With HSE, we obtain for Al₂NP (space group P6̄m2) a theoretical smallest direct gap of 1.787 eV.
Calculations on MoSiC₂ (space group P4̄m2) ((001) biaxial strain, ε = +1%) with GGA-PBE yield a density of states within about 0.2 eV of the Fermi level of 0.686 states/eV per atom, a mean Fermi velocity of 3.827 10⁵ m/s, an energy relative to the unstrained cell of 2.045 meV/atom and a mean in-plane stress, positive in tension of 2.765 GPa.
Calculations on Zn5Se3Te2 (space group Imm2) (+1% uniaxial strain along [001]) with r²SCAN yield a longest distance from Zn to its first shell of neighbours of 2.636 Å and a mean transverse strain of -0.347 %.
Calculations on GeCO₄ (space group P4/nbm) with GGA-PBE yield a density of 5.175 g/cm³, a mean distance to the nearest neighbour of 1.540 Å, a lattice constant a of 4.914 Å, a lattice constant c of 3.949 Å and a mean distance from the Ge site to its 8 nearest neighbours of 2.139 Å.